First-principles data

1. In3Al2NP4 (R3m): hybrid DFT (HSE06) computed smallest direct gap 0.352 eV, hole mass (harmonic mean over directions) 0.224 m_e
2. tetragonal ordered In0.8Ga0.2P (I-4, #82), -3% uniaxial strain along [100]: r2SCAN+D3(BJ)-ATM computed smallest direct gap 1.210 eV; vs expt.: unstrained In0.8Ga0.2P (alloy, F-43m): band gap = 1.54 eV (single crystal, 300 K, direct, absorption)